TaAsO5 in P4/n, no. 85 was studied in OFR2 (remark: doubtful: it includes the strain energy of another functional's geometry), where its ΔEf equals -2.02 eV atom⁻¹.
CrAlSe3 in Cmc21, no. 36 was studied in rev-vdW-DF2, where its ΔEf equals -0.67 eV atom⁻¹.
Within MS0, a 2D form of ordered YOBr0.5I0.5 in P4mm, no. 99 (1 layer) (remark: doubtful: it includes the strain energy of another functional's geometry) is found to have a ΔEf of -3.09 eV atom⁻¹.
Within PBEsol, ordered Hf0.5Zr0.5N in P63/mmc, no. 194 is found to have a ΔEf of -1.94 eV atom⁻¹.
Within PBEsol, CaZrV2O8 in I-4m2 is found to have a ΔEf of -2.90 eV atom⁻¹.
Within PBEsol, AlGa4N3As2 in P1, no. 1 is found to have a ΔEf of -0.42 eV atom⁻¹.
Within SOGGA, La4Pd2Sn5 in C2/m, no. 12 (remark: doubtful: it includes the strain energy of another functional's geometry) is found to have a ΔEf of -0.90 eV atom⁻¹.
Ti7NbN8 in R-3m, no. 166 was studied in PET-OMat-S (machine-learned potential), where its ΔEf equals -1.68 eV atom⁻¹.
Within HSE06, In6P4SbAs in C222 is found to have a ΔEf of -0.29 eV atom⁻¹.
Within r²SCAN, Sc4Te4Se in C2/m is found to have a ΔEf of -1.52 eV atom⁻¹.
BaIrRhB2 in I-4m2, no. 119 was studied in SevenNet-l3i5 (machine-learned potential), where its ΔEf equals -0.50 eV atom⁻¹.
Within HSE06, Mn4Pd5Ag in P4/mmm, no. 123 (remark: not the ground state) is found to have a ΔEf of -0.59 eV atom⁻¹.
LaYAgZn in P4mm, no. 99 was studied in HSE06 (remark: doubtful: it includes the strain energy of another functional's geometry), where its ΔEf equals -0.34 eV atom⁻¹.
Within vdW-DF-C09, Sn2TiO4 in P42/mbc, no. 135 is found to have a ΔEf of -2.23 eV atom⁻¹.
Mg6Pd5Sn in Immm, no. 71 was studied in r²SCAN, where its ΔEf equals -0.61 eV atom⁻¹.
Y2RuF2 in I4/mmm, no. 139 was studied in r²SCAN, where its ΔEf equals -2.51 eV atom⁻¹.
Within LDA, Ca2PbI6 in P-31m (remark: doubtful: it includes the strain energy of another functional's geometry) is found to have a ΔEf of -1.63 eV atom⁻¹.
Within r2SCAN+D3(BJ), InSe3 in P1, no. 1 is found to have a ΔEf of -0.37 eV atom⁻¹.
SnGe3P4 in C2/m was studied in r2SCAN+D3(BJ), where its ΔEf equals 0.04 eV atom⁻¹.
Within LDA, a 2D form of TiMoS4 in Cm, no. 8 (1 layer) (remark: doubtful: it includes the strain energy of another functional's geometry) is found to have a ΔEf of -1.21 eV atom⁻¹.
Within PBEsol, MgNi4P2 in R-3m, no. 166 is found to have a ΔEf of -0.51 eV atom⁻¹.
Ba2ZnIn in Fm-3m, no. 225 was studied in r2SCAN+SOC, where its ΔEf equals -0.34 eV atom⁻¹.
Within HSE06, ordered TiPtGe0.4Si0.6 in Imm2, no. 44 is found to have a ΔEf of -1.09 eV atom⁻¹.
Pb2ZrSnO6 in R3 was studied in BEEF-vdW, where its ΔEf equals -2.03 eV atom⁻¹.